Calculated properties

- tetragonal CaNi2P2 [No. 139]: r²SCAN + spin-orbit coupling (remark: not checked against measurements) G/A (ballistic) across (001) 0.663 ×10¹⁵ S/m², G/A (ballistic) across (100) 0.570 ×10¹⁵ S/m², G/A (ballistic) across (110) 0.568 ×10¹⁵ S/m², G/A (ballistic) across (101) 0.591 ×10¹⁵ S/m², G/A (ballistic) across (111) 0.573 ×10¹⁵ S/m², orientation-averaged ballistic conductance per unit area 0.609 ×10¹⁵ S/m²
- inverse perovskite Ba3PbO [Pm-3m], r2SCAN structure: DFT (r2SCAN) (remark: without dispersion, so weakly bound layers or chains may lie too far apart; its Fermi surface is small, so slight doping could change this greatly; it has a gap, or nearly one, in some functional, so may be no metal) G/A (ballistic) across (001) 0.00835 ×10¹⁵ S/m², G/A (ballistic) across (110) 0.00777 ×10¹⁵ S/m², G/A (ballistic) across (111) 0.00792 ×10¹⁵ S/m²
- hexagonal ZrReSi [No. 189], r2SCAN-relaxed structure: r²SCAN + spin-orbit coupling G/A (ballistic) across (0001) 0.297 ×10¹⁵ S/m², G/A (ballistic) across (10-10) 0.127 ×10¹⁵ S/m², G/A (ballistic) across (11-20) 0.131 ×10¹⁵ S/m², G/A (ballistic) across (10-11) 0.272 ×10¹⁵ S/m²
- Mn5Si3-type pentatitanium trisilicide, r2SCAN-relaxed structure: LAK G/A (ballistic) across (0001) 0.402 ×10¹⁵ S/m², G/A (ballistic) across (10-10) 0.278 ×10¹⁵ S/m², G/A (ballistic) across (11-20) 0.276 ×10¹⁵ S/m², G/A (ballistic) across (10-11) 0.378 ×10¹⁵ S/m²